- HfTaN$_2$ in P4/mmm, (210)-oriented surface: r²SCAN+rVV10 surface energy γ 2.1 J/m^2
- LiHoS$_2$ in R$\bar{3}$m, (0001)-oriented surface: r²SCAN+rVV10 (remark: may be polar) surface energy γ 1.5 J/m^2
- Ni$_2$Ir in Immm, (101)-oriented surface: r²SCAN+rVV10 surface energy γ 2.5 J/m^2
- Mg2AgGa3 in Pmm2, (111) surface: DFT-r2SCAN surface energy γ 0.7 J/m^2